First-principles data

With r2SCAN+rVV10, we obtain for Bi$_{6}$GeTe$_{9}$I$_{2}$ [#164] a bulk modulus of 27 GPa.